We ran r2SCAN ΔSCF on r2SCAN+rVV10 geometries on a surface Y atom (bonded to 5 O, and to 2 O of the adsorbate; 1.4 Å below the adsorbate-free surface's top heavy atom) beside reacted acetylacetone (enol) (split into C5H7O2 (on Y) and H (on O)) on fluorinated bixbyite Y2O3(111) at a bridging F coverage of 3.1 nm⁻² (adsorbed at an areal density of 0.52/nm²) (remark: its lab check passed, but had no case like this; other products may be lower; less sure for a transition metal in a compound) and found that its XPS chemical shift of Y 3d5/2 from the substrate component is 0.50 eV, its initial-state part of BE(Y 3d5/2) − BE(substrate Y 3d5/2) is 0.44 eV and its screening component of the substrate-referenced yttrium 3d5/2 binding-energy shift is 0.06 eV.